- MoCpCl adsorbed on Mo(110): rev-vdW-DF2 shortest bond from adsorbate Mo to surface Mo 2.43 Å, minimum adsorbate–surface C–Mo distance 2.16 Å, minimum adsorbate–surface Cl–Mo distance 2.56 Å, intra-adsorbate Mo–C bond length 2.40 Å, max. C-C bond length (adsorbate) 1.51 Å, intra-adsorbate Mo–Cl bond length 2.42 Å